Calculations on Pb$_{5}$HgSe$_{6}$ [C2/m] with DFT-r2SCAN yield a ΔE$_{f}$ of -0.6 eV atom⁻¹.